First-principles data

Q: What does HSE06 give for a nearest-neighbor V_Ge–B_Ge pair in germanium (at the measured lattice, charge 0, spin 1/2, about Cs symmetry, nucleus: B with 3 Ge at 2.08 Å, part of the defect, 4.39 Å from the atom with the most spin) (remark: sensitive to the k-mesh)?
A: The e²qQ/h for ¹¹B is 3.55 MHz, the EFG asymmetry parameter η is 0.02 and the atomic spin population (Voronoi partitioning) is 0.001 electrons.

Q: What does r2SCAN give for an O atom (bonded to 3 In and 1 Zn; 2.89 Å from the defect) at interstitial H (charge +1; as a hydroxyl; nearest metals Ga at 2.4 Å, In at 2.6 Å, Zn at 2.6 Å, Ga at 2.8 Å and In at 3.1 Å) in amorphous 3:2:1 indium-gallium-zinc oxide (remark: not checked against measurements; a learned potential made the glass; without the cell's charged background, about 0.2 eV higher per unit of positive charge; with the core hole its sign may differ)?
A: The initial-state O 1s binding energy relative to the average for oxygen in the defect-free film is 0.37 eV and the O 1s binding energy shift in the initial-state approximation, relative to the same atom without the defect is 0.17 eV.

Task: estimate the r2SCAN result for an O atom (of a hydroxyl; neighbours Ga at 1.96 Å (which has 4 O), Zn at 2.04 Å (5 O), In at 2.52 Å (6 O); H at 0.984 Å; 0.98 Å from the defect) at interstitial H (charge +1; as a hydroxyl; nearest metals Ga at 2.4 Å, Zn at 2.5 Å, In at 2.9 Å, Zn at 2.9 Å and Zn at 3.0 Å) in InGaZnO4 (amorphous, low density, 5.24 g/cm³) (remark: such values missed their lab check; a learned potential made the glass; includes a lasting rearrangement of the glass).
Answer: C_Q(¹⁷O) -5.18 MHz and EFG asymmetry parameter η 0.71

Q: What does harmonic transition-state theory on r2SCAN+rVV10//rev-vdW-DF2 give for the surface reaction SiCl2CH3_ads → CH3_ads + SiCl2_ads at the Co/Si-terminated (100) surface of CoSi (remark: the same calculation in rev-vdW-DF2 missed its lab check on barriers; the slab's lower magnetic state isn't used)?
A: The decadic logarithm of the forward rate coefficient in s⁻¹ at 200 °C is 3.4, the decadic logarithm of the forward rate coefficient in s⁻¹ at 300 °C is 5.0, the decadic logarithm of the forward rate coefficient in s⁻¹ at 400 °C is 6.1 and the log10 of the reverse reaction rate per site in s⁻¹ at unit coverages and 300 °C is 7.1.

Q: What does optB88-vdW//rev-vdW-DF2 give for the elementary step AlH3* + * → AlH2* + H* on Al3Ti(110) with Al termination (remark: the same calculation in rev-vdW-DF2 missed its lab check)?
A: The activation energy (Ea) relative to the adsorbed reactant state is 0.34 eV and the apparent activation energy relative to the gas-phase reactant is -1.52 eV.

Task: estimate the r2SCAN+rVV10 result for monoclinic (P21/c) Hf0.25Zr0.75O2 (stress-free, one quasi-random Zr24Hf8O64 cell).
Answer: effective coordination number of Hf 6.8, d_mean(Hf), bond length 2.130 Å, effective coordination number of Zr 6.7, d_mean(Zr), bond length 2.141 Å, effective coordination number of O 3.4 and d_mean(O), bond length 2.139 Å

Task: estimate the optB88-vdW//rev-vdW-DF2 result for the elementary step C2* → 2C* on NiSi(111) terminated by both Ni and Si (remark: not checked against measurements; the surface itself rearranges).
Answer: reaction energy at infinite separation of the adsorbed species 0.35 eV

Q: What does ωB97M-V//ωB97X-D3(BJ) give for gaseous PCl2(OSiMe3) (name: dichloro(trimethylsiloxy)phosphine)?
A: The chlorine 3p content of the orbital vacated by vertical electron removal is 40 %, the phosphorus 3p content of the orbital vacated by vertical electron removal is 28 %, the phosphorus 3s content of the orbital vacated by vertical electron removal is 19 %, the oxygen 2p content of the orbital vacated by vertical electron removal is 8 % and the r.m.s. radius of the orbital that loses an electron on vertical ionisation is 1.9 Å.

Q: What does LC-ωPBE-D3(BJ)/SMD//B3LYP-D4 give for the aqueous cleavage of the B-O bond of BF2-OSi(OH)3 (a cluster model of borosilicate glass) by acid hydrolysis with H3O⁺ (3 further explicit waters, etchant at 1 mol/L, associative path) (remark: this method missed its lab check; the change with temperature is unreliable; rough, as its top isn't a saddle; a lower path may exist; probably too high, as the hydronium must stay beside the bond)?
A: The per-bond log10 TST rate (rate in s⁻¹) for 1 M etchant at T = 80 °C is 4.2 and the per-bond log10 TST rate (rate in s⁻¹) for 1 M etchant at T = 160 °C is 4.0.

Q: What does PBE0-D3(BJ) give for the gas-phase reaction Fe(iPr-amd)3 + H2O → Fe(OH)(iPr-amd)2 + HiPr-amd (iPr-amd: N,N'-diisopropylacetamidinato) (remark: not checked against measurements; a ground state's spin is unsure; the barrier from the reactants' complex may be much higher)?
A: The one-step barrier height in enthalpy at 298 K with respect to the free reactants is 14.4 kJ/mol and the entropy change from separated reactants to the transition state of one step (298 K, 1 bar) is -178 J/(mol K).

Q: What does PBE0-D3(BJ) on r2SCAN+rVV10 geometries give for one CO molecule in densified a-SiO2 (at one cell's bottleneck, in a ring of 9 Si and 9 O atoms, centred 2.12 Å from the nearest atom of the undisturbed glass, closest contact C to O 2.38 Å) (remark: not checked against measurements; the glass is a bond-switching model)?
A: The activation energy for permeation, from the gas phase to the top of the easiest path through the glass is 2.04 eV and the ETS − E_min for diffusion (TS: highest point of the easiest path through the glass, min: lowest-energy site) is 1.98 eV.

Q: What does rev-vdW-DF2 give for the dissociation of adsorbed CHOH into adsorbed CH and OH on the Si-terminated (112) surface of tetragonal WSi2 (remark: this method missed its lab check; the surface itself rearranges)?
A: The activation energy (Ea) relative to the adsorbed reactant state is 0.53 eV.

Task: estimate the r2SCAN result for a S_O center in magnesium monoxide (neutral).
Answer: diagonal element of the isotropic on-site force-constant matrix of S 21.6 eV/Å²

Task: estimate the r2SCAN+rVV10 + harmonic transition-state theory on rescaled rev-vdW-DF2 geometries and vibrations result for subsurface C migration toward the (111) surface of Ir (1.7 C atoms/nm², from its most stable site 2.15 to 4.3 Å deep to that up to 2.15 Å deep).
Answer: lg(k/s⁻¹) at 200 °C -12.4, lg(k/s⁻¹) at 300 °C -8.0 and lg(k/s⁻¹) at 400 °C -4.9

Q: What does dielectric-dependent r2SCAN hybrid on r2SCAN geometries give for Be on Ga's site at the As core of the 30° Shockley partial in GaAs (F-43m) (Burgers vector 1/6⟨112⟩, line along ⟨110⟩, glide plane (111), core structure: glide set, with its core atoms paired along the line, one defect per 16.0 Å of line) (remark: the same calculation in r2SCAN missed its lab check in Si; includes the potential of a charged line, which depends on the cell)?
A: The defect–dislocation binding energy for q = -1, positive for attraction is 0.25 eV.

Task: estimate the r2SCAN-D4//ωB97X-D3(BJ) result for the dissociative attachment process e + SbCl2(SH) → Cl + SbCl(SH)⁻ in the gas phase (remark: not checked against measurements).
Answer: 0 K thermochemical threshold energy 1.57 eV